## RbIO$_2$F$_2$ (Pca2$_1$, #29)
DFT-HSE06 results
computed band gap: 5.6 eV

## AlSc$_3$O$_6$ (Ia$\bar{3}$, #206)
DFT-HSE06 results
static ε$_r$: 13